With LAK, we obtain for an O vacancy in a stack of orthorhombic Hf0.5Zr0.5O2 sandwiched between TiN(111) electrodes with an O excess of 5.6 nm⁻² (in o-Hf0.5Zr0.5O2, 4.0 Å from the electrode surface plane at interface 2, 2 Hf + 2 Zr site coordination, areal density 6.3×10¹³ cm⁻²) (remark: one site in one model) a number of Bader electrons that the electrode gains from the defect of -0.02.